First-principles data

1. Sn<sub>3</sub>Si<sub>7</sub> (I-4m2), in the Ge<sub>3</sub>Si<sub>7</sub> lattice: GGA-PBEsol wavenumber of the lowest-lying optical phonon at the Brillouin zone centre (negative if imaginary) -41.50 cm^-1
2. Au<sub>2</sub>ZnSiTe<sub>4</sub> (I-4): r²SCAN density 7.092 g/cm3, average nearest-neighbour interatomic distance 2.615 Å, lattice parameter a 6.215 Å, c 12.10 Å, average Au-site bond length (4 nearest neighbors) 2.734 Å
3. Cu<sub>2</sub>HgSnSe<sub>2</sub>Te<sub>2</sub> (Fmm2): HSE12s (remark: doubtful) calculated direct gap E<sub>g</sub>,dir 0.395 eV
4. Zr8Si3Ge (P422): PET-OMat-S (machine-learned potential) wavenumber of the lowest-lying optical phonon at the Brillouin zone centre (negative if imaginary) 127.3 cm^-1
5. Al<sub>4</sub>P<sub>3</sub>As (R3m): PBEsol+D3(BJ) (remark: doubtful: it includes the strain energy of another functional's geometry) formation enthalpy -0.47 eV/atom
6. Pb<sub>4</sub>CdSTe<sub>4</sub> (R-3m), uniaxially strained by +2% along [1-100]: DFT-LDA calculated band gap 0.28 eV
7. KYS2 (R-3m): PET-OMAD-S (machine-learned potential) wavenumber of the lowest-lying optical phonon at the Brillouin zone centre (negative if imaginary) 102.9 cm^-1
8. Ti3Cu2 (I4/mmm): HSE calculated band gap 0.00 eV